Computed values

compound & space group & functional & density of states within about 0.2 eV of the Fermi level [states/eV per atom] \\
\hline
Ge$_{2}$Si$_{2}$VW & P4/mmm & r2SCAN & 0.326 \\